Simulation summary

Formula & Symmetry & Method & Spin-orbit-induced spin splitting in the valence band [meV] & Valence-band linear Rashba/Dresselhaus spin-splitting coefficient [eV Å] & SOC-induced conduction-band spin splitting [meV] \\
\hline
Ta2RuPtSn2 & I-42d & r²SCAN + spin-orbit coupling & 51 & 0.27 & 0.00 \\